When a (11-20) slab of SrAu2AgZn2 in P-3m1 (4.5 Å thick film) is calculated with HSE06 (remark: doubtful: it includes the strain energy of another functional's geometry), the surface energy is 0.8 J/m².

When a (100) slab of CsLiMgS2 in I-4m2 (8.3 Å thick film) is calculated with PBEsol, the surface energy is 0.5 J/m².

When a (100) slab of Y2ScInN4 in Pmm2 (11.9 Å thick film) is calculated with r2SCAN, the surface energy is 1.0 J/m².

When a (100) slab of Pt2AuAg8 in C2/m (21.0 Å thick film) is calculated with PET-OMat-S (machine-learned potential), the surface energy is 1.3 J/m².

We ran PBEsol on the (010) surface of FePd5 in Cmmm (17.2 Å film) and found that its surface energy is 1.8 J/m².

When a (100) slab of CoPdNi2 in I-4m2 (7.1 Å thick film) is calculated with r2SCAN (remark: doubtful: it includes the strain energy of another functional's geometry), the surface energy is 2.1 J/m².

We ran SCAN+rVV10 on a (100) slab of Sr4Sb2O in I4mm (12.3 Å thick film) (remark: doubtful: it includes the strain energy of another functional's geometry) and found that its surface energy is 0.9 J/m².

We ran r2SCAN+SOC on a (100) slab of Cu2InAlS2Se2 in C2 (5.5 Å thick film) (remark: doubtful: it includes the strain energy of another functional's geometry) and found that its surface energy is 0.8 J/m².

When the (010) surface of Ag2Se in Pnma (9.6 Å film) is calculated with r2SCAN+D3(BJ)-ATM, the surface energy is 0.4 J/m².

We ran r2SCAN+D3(BJ) on a (001) slab of CaV2O6 in C2/c (8.3 Å thick film) and found that its surface energy is 0.7 J/m².

We ran HSE06 on a (11-20) slab of Ru2Ir2CuAl3 in R-3m (10.5 Å thick film) (remark: doubtful: it includes the strain energy of another functional's geometry) and found that its surface energy is 2.5 J/m².

When a (110) slab of Ti2MoPd in Fm-3m (6.6 Å thick film) is calculated with PET-MAD-S 1.6 (machine-learned potential), the surface energy is 2.6 J/m².